DFT results

* SrCuTeF (P4/nmm), -1.2% uniaxial deformation along [100]: r2SCAN energy relative to the unstrained cell 0.834 meV/atom, uniaxial stress, positive in tension -1.079 GPa
* SiAsS (P$\bar{1}$), +2.4% uniaxial deformation along [100]: rev-vdW-DF2 energy relative to the unstrained cell 0.956 meV/atom, uniaxial stress, positive in tension 0.534 GPa
* half-Heusler TaRhSn, +4.5% (001) biaxial strain, out-of-plane dimension fixed: r2SCAN energy relative to the unstrained cell 87.86 meV/atom, mean in-plane stress, positive in tension 14.55 GPa
* TiO2-II (Pbcn), +5.4% shear strain between [001] and [100]: CHGNet 0.3.0 (machine-learned potential) energy relative to the unstrained cell 8.625 meV/atom, shear stress 4.838 GPa
* InAl$_2$N$_3$ (P3m1), -1% uniaxial deformation along [0001]: r2SCAN-L energy relative to the unstrained cell 1.428 meV/atom, uniaxial stress, positive in tension -3.553 GPa
* BSi$_2$As (I$\bar{4}$2d), +1.5% (001) biaxial strain, out-of-plane dimension fixed: PET-MAD-S 1.6+D3(BJ) (machine-learned potential) energy relative to the unstrained cell 5.377 meV/atom, mean in-plane stress, positive in tension 3.504 GPa
* B1 ZnO, (110) in-plane biaxial strain of +1.5%: r2SCAN energy relative to the unstrained cell 4.255 meV/atom, mean in-plane stress, positive in tension 4.613 GPa
* In3Al2N2P3 (R3m), -1.2% uniaxial strain along [1-100]: HSE06 energy relative to the unstrained cell 0.697 meV/atom, uniaxial stress, positive in tension -1.262 GPa
* half-Heusler TiCoSb (F-43m), +1.5% biaxial strain in the (001) plane, other dimensions held: r2SCAN energy relative to the unstrained cell 7.716 meV/atom, mean in-plane stress, positive in tension 5.255 GPa
* In$_4$AsPSb$_2$ (I$\bar{4}$), -1% uniaxial deformation along [001]: r2SCAN energy relative to the unstrained cell 0.445 meV/atom, uniaxial stress, positive in tension -0.457 GPa
* ordered GaTe$_{0.5}$Se$_{0.5}$ (P$\bar{6}$m2), +2.4% uniaxial deformation along [11$\bar{2}$0]: rVV10 energy relative to the unstrained cell 3.134 meV/atom, uniaxial stress, positive in tension 1.427 GPa
* 9R-BaRuO$_3$ (R$\bar{3}$m), under uniaxial strain of -3.6% in the [11$\bar{2}$0] direction, other dimensions fixed: HSE06 energy relative to the unstrained cell 11.31 meV/atom, uniaxial stress, positive in tension -7.682 GPa
* Mg$_2$Cd$_3$S$_4$Se (R3m), (10$\bar{1}$0) in-plane biaxial strain of +1.5%: r2SCAN energy relative to the unstrained cell 2.840 meV/atom, mean in-plane stress, positive in tension 1.214 GPa
* MgZn$_2$In$_2$Se$_6$ (P1), (100) in-plane biaxial strain of +1%: PBEsol energy relative to the unstrained cell 1.067 meV/atom, mean in-plane stress, positive in tension 0.658 GPa
* SiGe (Amm2), +3% shear strain between [100] and [001]: PET-MAD-S 1.6 (machine-learned potential) energy relative to the unstrained cell 3.949 meV/atom, shear stress 1.875 GPa
* Cu2ZnGeS3Te (Cm), +3% shear strain between [001] and [010]: N12 energy relative to the unstrained cell 2.112 meV/atom, shear stress 1.118 GPa
* ordered Si$_{0.3}$Ge$_{0.7}$ (R3m), (0001) in-plane biaxial strain of +2%: r2SCAN energy relative to the unstrained cell 10.26 meV/atom, mean in-plane stress, positive in tension 3.604 GPa
* InAl$_2$BN$_4$ (P$\bar{4}$2m), +1.2% uniaxial deformation along [001]: PET-OMAD-S (machine-learned potential) energy relative to the unstrained cell 0.876 meV/atom, uniaxial stress, positive in tension 2.347 GPa
* SrCaY₂Au₄Zn₄ (C2/m), ε_biax = -1.2% in the (001) plane: MACE-MPA-0 (machine-learned potential) energy relative to the unstrained cell 1.638 meV/atom, mean in-plane stress, positive in tension -0.954 GPa
* GaAlBP3 (P3m1), -0.75% biaxial strain in the (0001) plane: r2SCAN energy relative to the unstrained cell 1.436 meV/atom, mean in-plane stress, positive in tension -1.680 GPa
* SnPt$_2$S$_4$Se$_2$ (P3m1), -3% uniaxial deformation along [1$\bar{1}$00]: r2SCAN+D3(BJ) energy relative to the unstrained cell 8.561 meV/atom, uniaxial stress, positive in tension -4.284 GPa
* Cs2SeCl4Br2 (I4/mmm), +1.5% biaxial strain in the (001) plane: PET-OMat-S (machine-learned potential) energy relative to the unstrained cell 0.729 meV/atom, mean in-plane stress, positive in tension 0.214 GPa
* YSc3In2N6 (P3m1), +4.5% biaxial strain in the (10-10) plane, other dimensions held: PBEsol energy relative to the unstrained cell 64.24 meV/atom, mean in-plane stress, positive in tension 16.96 GPa
* cotunnite HfO$_2$, (001) in-plane biaxial strain of +2.4%: MS-B86bl energy relative to the unstrained cell 13.38 meV/atom, mean in-plane stress, positive in tension 8.860 GPa